Calculated properties

With DFT-r2SCAN, we obtain for NiAl2Si (space group P-3m1) a worst-axis resistivity scaling figure of merit ρ_0 × λ of 13.7 ×10⁻¹⁶ Ω m².
Calculations on Zn2MnTe3 (space group Cc) with r²SCAN+rVV10 yield a net spin moment of 0.0 Bohr magnetons per atom.
Calculations on SrSn4 (space group Cmcm) with DFT-r2SCAN yield an E_f of -0.3 eV per atom.
With DFT-r2SCAN, we obtain for Rh2Se3 (space group Pbcn) an EFG tensor eigenvalue V_zz for Rh of -1.85 ×10²¹ V/m² and an EFG asymmetry parameter η at the Rh site of 0.89.
With DFT-r2SCAN, we obtain for Ti2V2Ga3 (space group Cmmm) an interband ε_2 averaged over 800–2500 nm of 35.
Calculations on C6H4FeN3O4S (space group P-1) with r²SCAN+rVV10 yield a net spin moment of 0.0 Bohr magnetons per atom.
Calculations on C6H8ClN3O2 (space group P21/c) with r²SCAN+rVV10 yield a mean atoms-in-molecules (AIM) basin volume for C of 8.1 Å^3, a mean atoms-in-molecules (AIM) basin volume for H of 5.7 Å^3, a mean atoms-in-molecules (AIM) basin volume for O of 15.7 Å^3, a mean atoms-in-molecules (AIM) basin volume for N of 11.4 Å^3 and a mean atoms-in-molecules (AIM) basin volume for Cl of 29.1 Å^3.
With r²SCAN+rVV10, we obtain for K2TlIrBr6 (space group R-3) an energy separation ΔE to the next valence band of 0.06 eV.
With r²SCAN+rVV10, we obtain for Na3Ba2PaTe6 (space group C2/m) a mean atoms-in-molecules (AIM) basin volume for Na of 10.8 Å^3, a mean atoms-in-molecules (AIM) basin volume for Ba of 28.9 Å^3, a mean atoms-in-molecules (AIM) basin volume for Pa of 22.5 Å^3 and a mean atoms-in-molecules (AIM) basin volume for Te of 52.9 Å^3.
Calculations on K6H3ClF2 (space group C2/m) with DFT-HSE06 yield a calculated band-gap energy of 4.6 eV.
With DFT-r2SCAN, we obtain for HfPdIn (space group P-62m) an ε″ (interband, 3 eV) of 15 and an ε″ (interband, 5 eV) of 11.
Calculations on Sc6Te2Se (space group C2/m) with DFT-r2SCAN (remark: metallic, and in good metals electrons carry most of the heat) yield an electronic thermal conductivity from the Wiedemann–Franz law at room temperature of 8.9 W m⁻¹ K⁻¹, a B/G of 1.72, a longitudinal sound velocity of 5.19 km/s, a transverse sound velocity of 2.97 km/s, a v_m of 3.30 km/s, a Debye characteristic temperature of 346 K and a minimum lattice thermal conductivity of 0.77 W m⁻¹ K⁻¹.
With r²SCAN+rVV10, we obtain for Tl2BeBr4 (space group P2_1/m) a 11 component of the elastic stiffness tensor in Voigt notation of 31.3 GPa, a 12 component of the elastic stiffness tensor in Voigt notation of 7.1 GPa, a 13 component of the elastic stiffness tensor in Voigt notation of 12.6 GPa, a 22 component of the elastic stiffness tensor in Voigt notation of 38.8 GPa, a 23 component of the elastic stiffness tensor in Voigt notation of 11.0 GPa and a 33 component of the elastic stiffness tensor in Voigt notation of 35.9 GPa.
With DFT-r2SCAN, we obtain for LaZn2In (space group Pmma) (remark: elastically unstable) a 44 component of the elastic stiffness tensor in Voigt notation of 34.9 GPa, a 55 component of the elastic stiffness tensor in Voigt notation of -0.8 GPa and a 66 component of the elastic stiffness tensor in Voigt notation of 54.1 GPa.
With DFT-r2SCAN, we obtain for Ca2ScGaO (space group P4/mmm) a mean Bader charge on calcium atoms of 1.30 e, a mean Bader charge on scandium atoms of 1.37 e, a mean Bader charge on gallium atoms of -2.43 e and a mean Bader charge on oxygen atoms of -1.55 e.
With DFT-r2SCAN, we obtain for the 193Ir Mössbauer spectrum of Y3IrZn3 (space group C2/m) an Ir IS vs. Ir metal of 1.65 mm/s.
With DFT-r2SCAN, we obtain for Y2Pt6Sn (space group C2/m) a volume per atom of 19 Å^3/atom.
With DFT-r2SCAN, we obtain for HfCuGa2 (space group P4/mmm) a Ga 4p electron count per atom (filled states) of 2.3 and a centroid of the occupied Ga 4p PDOS (E_F = 0) of -3.63 eV.
Calculations on CaNi2Ga (space group R-3m) with DFT-r2SCAN yield an EFG tensor eigenvalue V_zz for Ca of -4.36 ×10²¹ V/m², an EFG asymmetry parameter η at the Ca site of 0.00, a magnitude of C_Q(Ca) of 4.30 MHz, a maximum calcium nuclear quadrupole resonance (NQR) frequency of 0.922 MHz, an EFG tensor eigenvalue V_zz for Ni of 3.60 ×10²¹ V/m² and an EFG asymmetry parameter η at the Ni site of 0.00.
With DFT-r2SCAN, we obtain for Y3CoIn3Ge2 (space group P-62m) a 11 component of the elastic stiffness tensor in Voigt notation of 146 GPa, a 12 component of the elastic stiffness tensor in Voigt notation of 46.0 GPa, a 13 component of the elastic stiffness tensor in Voigt notation of 49.2 GPa, a 33 component of the elastic stiffness tensor in Voigt notation of 152 GPa and a 44 component of the elastic stiffness tensor in Voigt notation of 71.9 GPa.
With DFT-r2SCAN, we obtain for K2Zn2O3 (space group P2_1/c) a CBM effective mass of 0.30 mₑ.
With r²SCAN+U, we obtain for Pu7SeBr12 (space group R-3) a minimum plutonium–selenium bond distance d_min of 2.95 Å and a minimum plutonium–bromine bond distance d_min of 2.98 Å.
With r²SCAN+U, we obtain for Ta3VO8 (space group Cm) a maximum local spin magnetic moment μ_spin within a sphere of 2.00 μB.
With DFT-r2SCAN, we obtain for Rh6CuAl5 (space group Cmmm) an ε″ (interband, 3 eV) of 12 and an ε″ (interband, 5 eV) of 4.6.